First-principles data

## CdZrIrNi in F-43m
r²SCAN results
theoretical density: 11.57 g cm⁻³
mean nearest-neighbour distance: 2.767 angstrom
unit-cell parameter a: 6.390 angstrom
mean distance d_avg of the 8 nearest atoms from the Cd site: 2.767 angstrom

## BaSrN2Cl in P-1
r²SCAN results
theoretical density: 4.412 g cm⁻³
mean nearest-neighbour distance: 2.118 angstrom
unit-cell parameter a: 4.209 angstrom
lattice parameter b: 7.007 angstrom
c-axis lattice parameter: 7.806 angstrom
average distance from Sr to its 5 nearest neighbors: 2.670 angstrom

## tetragonal Ba3Tl2O5Se in P4/mmm
r²SCAN results
theoretical density: 7.323 g cm⁻³
mean nearest-neighbour distance: 2.489 angstrom
unit-cell parameter a: 4.361 angstrom
c-axis lattice parameter: 11.68 angstrom
mean distance d_avg of the 5 nearest atoms from the Tl site: 2.188 angstrom

## orthorhombic strontium orthoplumbate in Cmce
r²SCAN results
theoretical density: 6.561 g cm⁻³
mean nearest-neighbour distance: 2.218 angstrom
unit-cell parameter a: 5.923 angstrom
lattice parameter b: 12.45 angstrom
c-axis lattice parameter: 6.130 angstrom
mean distance d_avg of the 6 nearest atoms from the Pb site: 2.161 angstrom

## monoclinic Sn2Ge2SeS2Te in Pm
r2SCAN+rVV10 results
theoretical density: 5.258 g cm⁻³
mean nearest-neighbour distance: 2.560 angstrom
unit-cell parameter a: 4.717 angstrom
lattice parameter b: 3.937 angstrom
c-axis lattice parameter: 11.11 angstrom
lattice parameter β (conventional cell): 90.06 degrees

## rhombohedral MgSrF2 in R-3m
r²SCAN results
theoretical density: 3.278 g cm⁻³
mean nearest-neighbour distance: 2.312 angstrom
unit-cell parameter a: 3.677 angstrom
c-axis lattice parameter: 19.46 angstrom
mean distance d_avg of the 6 nearest atoms from the Mg site: 2.256 angstrom

## monoclinic Al4SeS5 in Cm
r2SCAN+D3(BJ) results
theoretical density: 2.877 g cm⁻³
mean nearest-neighbour distance: 2.279 angstrom
unit-cell parameter a: 19.00 angstrom
lattice parameter b: 3.591 angstrom
c-axis lattice parameter: 6.214 angstrom
lattice parameter β (conventional cell): 109.0 degrees

## cubic aluminium nitride in F-43m, +4.5% [001] uniaxial strain
r²SCAN results
theoretical density: 3.219 g cm⁻³
mean nearest-neighbour distance: 1.902 angstrom
shortest Al–neighbor distance in the first coordination shell: 1.902 angstrom
longest center-to-vertex distance in the Al coordination polyhedron: 1.902 angstrom
mean strain normal to the load axis: -1.420 %
expt.: unstrained AlN (phase not stated): density 3.26 g/cm³ (298 K, hexagonal)

## Al2LaZn3 in P6/mmm
r²SCAN results
theoretical density: 5.794 g cm⁻³
mean nearest-neighbour distance: 2.722 angstrom
unit-cell parameter a: 5.574 angstrom
c-axis lattice parameter: 4.143 angstrom
mean distance d_avg of the 6 nearest atoms from the Al site: 2.623 angstrom

## trigonal CsAgPtF6 in P312
r²SCAN results
theoretical density: 4.779 g cm⁻³
mean nearest-neighbour distance: 2.119 angstrom
unit-cell parameter a: 6.030 angstrom
mean distance d_avg of the 6 nearest atoms from the Cs site: 2.985 angstrom

## trigonal Nb2TiSiC4 in P3m1
r²SCAN results
theoretical density: 4.956 g cm⁻³
mean nearest-neighbour distance: 1.994 angstrom
unit-cell parameter a: 3.291 angstrom
c-axis lattice parameter: 11.07 angstrom
mean distance d_avg of the 4 nearest atoms from the Nb site: 2.067 angstrom

## cubic ZrRhAs in F-43m
r²SCAN results
theoretical density: 7.971 g cm⁻³
mean nearest-neighbour distance: 2.631 angstrom
unit-cell parameter a: 6.075 angstrom
mean distance d_avg of the 4 nearest atoms from the Zr site: 2.631 angstrom

## tetragonal YPd5Ge in P4/mmm
r²SCAN results
theoretical density: 9.806 g cm⁻³
mean nearest-neighbour distance: 2.607 angstrom
unit-cell parameter a: 4.052 angstrom
c-axis lattice parameter: 7.155 angstrom
mean distance d_avg of the 8 nearest atoms from the Ge site: 2.503 angstrom

## tetragonal Nb2Zn in P4/nmm
r²SCAN results
theoretical density: 8.171 g cm⁻³
mean nearest-neighbour distance: 2.788 angstrom
unit-cell parameter a: 3.394 angstrom
c-axis lattice parameter: 8.861 angstrom
mean distance d_avg of the 14 nearest atoms from the Zn site: 2.975 angstrom

## fluorite-type barium difluoride, -3% (001) biaxial strain
GGA-PBEsol results
theoretical density: 5.218 g cm⁻³
mean nearest-neighbour distance: 2.629 angstrom
shortest F–neighbor distance in the first coordination shell: 2.629 angstrom
longest center-to-vertex distance in the F coordination polyhedron: 2.629 angstrom
strain perpendicular to the (001) plane: 2.932 %
expt.: unstrained BaF2 (cubic, Fm-3m): density 4.893 g/cm³ (298 K)

## trigonal Na2TeI6 in P-31m
HSE06+D3 results
theoretical density: 4.179 g cm⁻³
mean nearest-neighbour distance: 2.999 angstrom
unit-cell parameter a: 7.720 angstrom
c-axis lattice parameter: 7.199 angstrom
mean distance d_avg of the 6 nearest atoms from the Na site: 3.192 angstrom

## Zr4PdAg in I422
r²SCAN results
theoretical density: 7.754 g cm⁻³
mean nearest-neighbour distance: 2.831 angstrom
unit-cell parameter a: 6.778 angstrom
c-axis lattice parameter: 5.400 angstrom
mean distance d_avg of the 10 nearest atoms from the Ag site: 2.857 angstrom

## tetragonal CuGa3As2Se2 in P-4m2
r²SCAN results
theoretical density: 5.398 g cm⁻³
mean nearest-neighbour distance: 2.428 angstrom
unit-cell parameter a: 3.980 angstrom
c-axis lattice parameter: 11.27 angstrom
mean distance d_avg of the 4 nearest atoms from the Ga site: 2.449 angstrom

## hexagonal aluminium monotelluride in P63/mmc
r2SCAN+D3(BJ) results
theoretical density: 5.206 g cm⁻³
mean nearest-neighbour distance: 2.915 angstrom
unit-cell parameter a: 4.008 angstrom
c-axis lattice parameter: 7.090 angstrom
min. NN distance for Al: 2.915 angstrom

## monoclinic Ba2O5I in C2
r²SCAN results
theoretical density: 4.746 g cm⁻³
lattice parameter b: 5.075 angstrom
lattice parameter β (conventional cell): 121.7 degrees
mean distance d_avg of the 6 nearest atoms from the Ba site: 2.703 angstrom

## tetragonal LaSc2RhZn2 in I4mm
r²SCAN results
theoretical density: 6.258 g cm⁻³
mean nearest-neighbour distance: 2.896 angstrom
unit-cell parameter a: 4.823 angstrom
c-axis lattice parameter: 21.10 angstrom
average distance from Sc to its 8 nearest neighbors: 2.950 angstrom
average distance from La to its 8 nearest neighbors: 3.061 angstrom

## orthorhombic Pb2IrRhN2 in Pmmm
r²SCAN results
theoretical density: 10.89 g cm⁻³
mean nearest-neighbour distance: 2.147 angstrom
unit-cell parameter a: 3.697 angstrom
lattice parameter b: 3.722 angstrom
c-axis lattice parameter: 8.175 angstrom
mean distance d_avg of the 4 nearest atoms from the Pb site: 2.760 angstrom

## SrGaAlTe2S2 in Pnc2
r²SCAN results
theoretical density: 4.108 g cm⁻³
mean nearest-neighbour distance: 2.502 angstrom
unit-cell parameter a: 6.282 angstrom
lattice parameter b: 8.222 angstrom
c-axis lattice parameter: 7.884 angstrom
average distance from Te to its 2 nearest neighbors: 2.619 angstrom

## tetragonal Sc2AlGa in P4/mmm
r²SCAN results
theoretical density: 4.098 g cm⁻³
mean nearest-neighbour distance: 2.907 angstrom
unit-cell parameter a: 4.752 angstrom
c-axis lattice parameter: 3.348 angstrom
mean distance d_avg of the 8 nearest atoms from the Al site: 2.907 angstrom

## orthorhombic ZrAgInAl in Pmmm
r²SCAN results
theoretical density: 7.364 g cm⁻³
mean nearest-neighbour distance: 2.952 angstrom
unit-cell parameter a: 4.122 angstrom
lattice parameter b: 4.228 angstrom
c-axis lattice parameter: 4.411 angstrom
mean distance d_avg of the 12 nearest atoms from the Ag site: 3.009 angstrom

## Sc2NiPtSb2 in P-4m2
r²SCAN results
theoretical density: 8.063 g cm⁻³
mean nearest-neighbour distance: 2.672 angstrom
average distance from Pt to its 8 nearest neighbors: 2.733 angstrom
average distance from Ni to its 8 nearest neighbors: 2.664 angstrom

## HgZn2S3 in R3m
GGA-PBEsol results
theoretical density: 5.608 g cm⁻³
mean nearest-neighbour distance: 2.350 angstrom
unit-cell parameter a: 3.885 angstrom
c-axis lattice parameter: 29.05 angstrom
mean distance d_avg of the 4 nearest atoms from the Hg site: 2.503 angstrom

## monoclinic Mg4TaNbN6 in C2
r²SCAN results
theoretical density: 6.055 g cm⁻³
mean nearest-neighbour distance: 2.126 angstrom
unit-cell parameter a: 5.353 angstrom
lattice parameter b: 9.257 angstrom
c-axis lattice parameter: 5.349 angstrom
lattice parameter β (conventional cell): 109.7 degrees

## monoclinic Cu3BiTe4 in C2/m
r²SCAN results
theoretical density: 7.552 g cm⁻³
mean nearest-neighbour distance: 2.698 angstrom
unit-cell parameter a: 11.16 angstrom
lattice parameter b: 8.248 angstrom
c-axis lattice parameter: 4.356 angstrom
lattice parameter β (conventional cell): 93.64 degrees

## orthorhombic Hg4Se3Te in Pmm2
r²SCAN results
theoretical density: 7.822 g cm⁻³
mean nearest-neighbour distance: 2.699 angstrom
unit-cell parameter a: 4.443 angstrom
lattice parameter b: 8.892 angstrom
c-axis lattice parameter: 6.271 angstrom
mean distance d_avg of the 4 nearest atoms from the Hg site: 2.721 angstrom

## BaSr2Ga4O9 in R32
GGA-PBEsol results
theoretical density: 6.262 g cm⁻³
mean nearest-neighbour distance: 2.082 angstrom
unit-cell parameter a: 5.482 angstrom
c-axis lattice parameter: 22.48 angstrom
mean distance d_avg of the 6 nearest atoms from the Ga site: 2.012 angstrom

## monoclinic Sn3PtS4Se2Te2 in Cm
r2SCAN+D3(BJ) results
theoretical density: 6.035 g cm⁻³
mean nearest-neighbour distance: 2.560 angstrom
unit-cell parameter a: 12.15 angstrom
lattice parameter b: 7.562 angstrom
c-axis lattice parameter: 8.912 angstrom
lattice parameter β (conventional cell): 132.7 degrees